{"formula": "Ir₂MnAl", "sg": "P4/mmm", "xc": "r²SCAN", "density [g/cm³]": 14.20, "cohesive energy [eV/atom]": 6.01, "states at Fermi level [per eV per atom]": 0.333}
{"formula": "CoMnO3", "sg": "R-3", "case": "start: r²SCAN", "xc": "spin-polarised G₀W₀@r2SCAN (with PBEsol+U's spin-orbit coupling added)", "band gap by G0W0 from r2SCAN with spin-orbit coupling [eV]": 1.17, "splitting of the conduction edge between the spins by G0W0 from r2SCAN with spin-orbit coupling [eV]": 0.33, "margin from the conduction edge up to the lowest empty d level by G0W0 from r2SCAN with spin-orbit coupling [eV]": 0.00}
{"formula": "Sc₃CNF₂", "sg": "P2₁/m", "case": "compare: mixture", "xc": "PBEsol against the same mixture", "energy in PBEsol above the mixture of its competing phases [meV per atom]": 17}
{"formula": "POI₃", "sg": "Pnma", "xc": "r2SCAN+D4", "formation energy [eV per atom]": -0.55}
{"formula": "Ba₂NdFeO₅", "sg": "P2₁/c", "case": "temperature: 1600", "xc": "PET-OMat, by classical dynamics", "mean linear thermal expansion from 300 K to 1600 K in dynamics under a universal potential [10⁻⁶/K]": 17.4}
{"formula": "orthorhombic perovskite calcium hafnium sulfide", "xc": "r²SCAN", "density [g/cm³]": 4.78, "energy above competing phases [meV/atom]": 30, "cohesive energy [eV/atom]": 5.50}
{"formula": "YbYGa4", "sg": "P6/mmm", "xc": "r²SCAN", "net magnetic moment [μB per atom]": 0.03}
{"formula": "LiLa2NiO5", "sg": "Cmcm", "xc": "r²SCAN", "density [g/cm³]": 6.42, "cohesive energy [eV/atom]": 5.79, "states at Fermi level [per eV per atom]": 0.069}
{"formula": "Ti₂ZnIn", "sg": "Fm3̄m", "xc": "r²SCAN", "volume [Å³ per atom]": 17.3}
{"formula": "schreibersite (Fe₂NiP)", "xc": "r²SCAN", "formation energy [eV per atom]": -0.32}
{"formula": "RbAgCdTe₂", "sg": "I4̄m2", "xc": "HSEsol", "formation energy [eV per atom]": -0.68}
{"formula": "PbCu₂S₂", "sg": "P3̄m1", "xc": "r2SCAN+rVV10", "formation energy [eV per atom]": -0.35}
{"formula": "LaGaAl", "sg": "P6̄m2", "xc": "PBEsol", "net magnetic moment [μB per atom]": 0.00}
{"formula": "CsMn₂AsS", "sg": "I4mm", "xc": "PBE", "density [g/cm³]": 4.74, "energy above competing phases [meV/atom]": -9, "cohesive energy [eV/atom]": 3.53}
{"formula": "Mn2O3", "sg": "Fdd2", "xc": "r2SCAN+U", "net magnetic moment [μB per atom]": 1.60}
{"formula": "ordered K₀.₅Na₀.₅Po", "sg": "P6₃/mmc", "xc": "r2SCAN+rVV10", "calculated band gap [eV]": 0.08}